Calculated properties

monoclinic ordered Hf<sub>0.5</sub>Zr<sub>0.5</sub>O<sub>2</sub> [Pc, #7], vacant zirconium site (VZr), ordered alloy, lowest-energy configuration for each charge state
functional: HSE06
remark: not checked against measurements
V<sub>rel</sub> (q = -2, E<sub>F</sub> = VBM): 5.7 Å³
relaxation volume ΔV<sub>rel</sub> of the -2 charge state, Fermi energy at the conduction band edge: 2.2 Å³
slope of defect formation energy vs. (001) biaxial tensile strain, charge state -2, Fermi level at VBM: 16 meV/%
first derivative of the defect formation energy with respect to tensile strain, [100] uniaxial stress, q = -2, Fermi level pinned at the top of the valence band: 88 meV/%

hcp cobalt, substitutional sulfur atom (SCo)
functional: RPBE
remark: this method missed its lab check
relaxation volume: 1.3 Å³
slope of the defect formation energy versus biaxial strain in the (001) plane (tensile positive): -37 meV/%
strain coefficient of the formation energy for uniaxial stress along [100], tension positive: -10 meV/%

fcc gold, substitutional scandium atom (ScAu)
functional: PBEsol
remark: this method missed its lab check
relaxation volume: 1.7 Å³
slope of the defect formation energy versus biaxial strain in the (111) plane (tensile positive): -12 meV/%
strain coefficient of the formation energy for uniaxial stress along [100], tension positive: -1 meV/%

cubic purple plague (AuAl<sub>2</sub>) [Fm-3m, #225], F trapped at a vacancy of Al, fluorine with 1 Al in its first coordination shell
functional: r2SCAN
remark: rough, from a coarse k-mesh
relaxation volume: 4.1 Å³

wurtzite ZnO [P63mc], Mn on Zn's site, in its lowest form at each charge
functional: DD-r2SCAN
remark: not checked against measurements
V<sub>rel</sub> (q = +1, E<sub>F</sub> = VBM): 2.5 Å³
relaxation volume ΔV<sub>rel</sub> of the +1 charge state, Fermi energy at the conduction band edge: 5.0 Å³
slope of defect formation energy vs. (001) biaxial tensile strain, charge state +1, Fermi level at VBM: -81 meV/%
strain sensitivity of the defect formation energy under [100] uniaxial tensile stress, signed minimum over orientations (q = +1, Fermi level at VBM): -22 meV/%
maximum strain derivative of the defect formation energy over orientations, uniaxial tension along [100], charge state +1, Fermi level at the VBM: -22 meV/%

zinc blende gallium arsenide, lithium in an interstitial position (Li<sub>i</sub>), lowest-energy structure taken separately for each charge
functional: r2SCAN
V<sub>rel</sub> (q = +1, E<sub>F</sub> = VBM): 9.6 Å³
relaxation volume ΔV<sub>rel</sub> of the +1 charge state, Fermi energy at the conduction band edge: 27.3 Å³
slope of defect formation energy vs. (001) biaxial tensile strain, charge state +1, Fermi level at VBM: -50 meV/%
first derivative of the defect formation energy with respect to tensile strain, [110] uniaxial stress, q = +1, Fermi level pinned at the top of the valence band: -24 meV/%

C11b molybdenum disilicide, silicon-on-molybdenum antisite (SiMo)
functional: RPBE
remark: not checked against measurements
relaxation volume: 4.6 Å³
slope of the defect formation energy versus biaxial strain in the (001) plane (tensile positive): -174 meV/%
strain coefficient of the formation energy for uniaxial stress along [100], tension positive: -66 meV/%

2H-aluminum nitride, silicon incorporated on the nitrogen sublattice (SiN), lowest-energy structure taken separately for each charge
functional: r2SCAN
remark: not checked against measurements
V<sub>rel</sub> (q = -1, E<sub>F</sub> = VBM): 19.7 Å³
relaxation volume ΔV<sub>rel</sub> of the -1 charge state, Fermi energy at the conduction band edge: 13.0 Å³
slope of defect formation energy vs. (001) biaxial tensile strain, charge state -1, Fermi level at VBM: -509 meV/%
first derivative of the defect formation energy with respect to tensile strain, [100] uniaxial stress, q = -1, Fermi level pinned at the top of the valence band: -182 meV/%